Computed values

- near-interfacial V_O in an amorphous Al₂O₃/SiO₂ bilayer, both layers amorphous, 3.0 Å deep in the a-SiO₂ layer measured from interface 2, bonded to 2 Si: TASK (remark: one site in one model; a metastable level in HSE06; the same calculation in HSE06 missed its lab check) transition level above valence band of amorphous Al2O3 (+1/0) 1.12 eV